r²SCAN gives TiSiO4 (C2/m) (+1.5% uniaxial strain along [010]) a theoretical band gap of 2.91 eV.

In the lab, Au2Mn (I4/mmm) shows a saturation moment per atom of 1.13 μB (tetragonal, in a saturating field, field-induced ferromagnetic state, fields up to 300 kOe, pulsed-field magnetization). GGA-PBEsol gives Au₂Mn (No. 139) a magnetic moment per atom of 1.33 μB/atom.

revTPSS predicts that VTiCSi (No. 160) (at 6 GPa) has a cell volume per atom of 11.7 Å^3/atom.

MACE-MPA-0 (machine-learned potential) predicts that SnRh₂Ir (No. 139) (uniaxial strain ε = +3.6% along [001]) has a cell volume per atom of 15.5 Å^3/atom.

r²SCAN gives GaTlMg₂ (No. 216) (remark: doubtful) a mean Fermi speed of 10.36 10⁵ m/s.

LDA predicts that InScY₂N₄ (No. 66) (remark: doubtful: it includes the strain energy of another functional's geometry) has an energy relative to the I-4m2 ordering of -5.786 meV/atom.

GGA-PBEsol gives Ti₄Pb₂O₉F₂ (No. 12) a cell volume per atom of 12.3 Å^3/atom.

PW91 gives FeNbO4 (Cmmm) (remark: not the ground state; doubtful: it includes the strain energy of another functional's geometry) a formation enthalpy of -2.05 eV atom⁻¹.

GGA-PBEsol gives InAu₂Tm (No. 225) (constrained to the TmCu₂In lattice) a nearest-neighbor distance averaged over all atoms of 2.826 Å and an average distance from the Au site to its 8 nearest neighbors of 2.826 Å.

When CsCrCl3 (phase not stated) is measured, the ordered moment is 3.2 μB (for Cr, neutron diffraction). GGA-PBE predicts that cesium chromium trichloride (No. 194) has an electronic density of states near the Fermi level (within about 0.2 eV) of 0.550 states/eV per atom, a spin polarization near EF of 100 % and a max. atomic spin moment ms of 4.002 μ_B.

GGA-PBE gives Ni₃Fe₂ (No. 164) (-3% isotropic strain within the (0001) plane) (remark: doubtful: the run may have ended in a false, metastable or unconverged electronic or spin state) a lattice constant c of 20.62 Å, a calculated density of 9.033 g/cm3, a nearest-neighbor distance averaged over all atoms of 2.419 Å, a longest Ni–X distance (X = first-shell neighbor) of 2.524 Å and a strain component in the direction normal to (0001) of -0.079 %.

GGA-PBE gives Cu₃Ag₃N₂ (No. 115) (remark: doubtful) a mean high-frequency relative permittivity of 9.849 and an orientationally averaged refractive index in the long-wavelength limit of 3.138.